Task: estimate the optB88-vdW//rev-vdW-DF2 result for adsorbed SiN(C(CH3)(NCH3))(CH3) on the (111) surface of rhodium (remark: the same calculation in rev-vdW-DF2 missed its lab check).
Answer: reaction energy of formation from gaseous CH4, NH3, SiH4 and H2 1.53 eV

Q: What does rev-vdW-DF2 give for the CH3CH2CH2CH2/Mo(110) adsorption system (remark: this method missed its lab check)?
A: The ΔE_f [CH4(g)/H2(g) reference] is 1.42 eV.

Q: What does HISS give for amorphous indium zinc oxide (In:Zn = 1:1 in atomic ratio) with interstitial fluorine (site of a three-coordinate fluoride anion at charge -1, F bound to two Zn atoms at 2.04 and 2.11 Å and one In at 2.10 Å, Fermi energy at the conduction band edge, with respect to ½F2) (remark: a learned potential made the glass; not checked against measurements; one site in one model)?
A: The energy of formation for charge state -1 is -3.88 eV.

Q: What does r²SCAN+rVV10//rev-vdW-DF2 give for the CCC/Ir(111) adsorption system (remark: the same calculation in rev-vdW-DF2 missed its lab check)?
A: The ΔE_f [CH4(g)/H2(g) reference] is 5.87 eV.

Task: estimate the optB88-vdW//rev-vdW-DF2 result for CH3C(CH3)N adsorbed on the N-terminated (10-11) surface of ε-TaN (remark: the same calculation in rev-vdW-DF2 missed its lab check).
Answer: formation energy referenced to gas-phase CH4, NH3 and H2 0.57 eV

Q: What does RPBE//rev-vdW-DF2 give for SiCl2N(CH3)2 adsorbed on Si-terminated CoSi2(111) (remark: the same calculation in rev-vdW-DF2 missed its lab check)?
A: The formation energy against CH4(g), NH3(g), SiH4(g), HCl(g) and H2(g) is 0.14 eV.

Task: estimate the rev-vdW-DF2 result for Ti(NH)Br adsorbed on the N/Ti-terminated TiN(100) surface (remark: this method missed its lab check).
Answer: formation energy w.r.t. Ti(s) + HBr(g) + NH3(g) + H2(g) -2.50 eV

Q: What does r²SCAN give for an oxygen vacancy close to the Si(001)–SiO2 interface in structural model 2 (5.2 Å inside amorphous SiO2 from interface 1, site with 2 bonds to Si, E_F set at E_V of Si, exchange with O2 molecules) (remark: one site in one model; not checked against measurements)?
A: The formation energy for a defect charge of +2 is 7.67 eV, the formation energy for a defect charge of +1 is 7.85 eV and the formation energy for a defect charge of 0 is 5.92 eV.

Q: What does RPBE//rev-vdW-DF2 give for Ta(CH3)3* on Al-terminated Al3Ta(110) (remark: the same calculation in rev-vdW-DF2 missed its lab check)?
A: The formation energy (reference species: Ta(s), CH4(g), H2(g)) is 3.01 eV.

Q: What does RPBE//rev-vdW-DF2 give for CH3C(CH2)NH adsorbed on the Ni/Si-terminated NiSi(111) surface (remark: the same calculation in rev-vdW-DF2 missed its lab check)?
A: The formation energy referenced to gas-phase CH4, NH3 and H2 is 2.66 eV.

Q: What does r²SCAN+rVV10//rev-vdW-DF2 give for SiI2OCH3* on Si-terminated TaSi2(10-12) (remark: the same calculation in rev-vdW-DF2 missed its lab check)?
A: The formation energy against CH4(g), H2O(g), SiH4(g), HI(g) and H2(g) is -2.58 eV.

Q: What does RPBE//rev-vdW-DF2 give for cyclo[CH2CH2CHCHCH]* on Si-terminated Mo5Si3(110) (remark: the same calculation in rev-vdW-DF2 missed its lab check)?
A: The ΔE_f [CH4(g)/H2(g) reference] is 5.77 eV.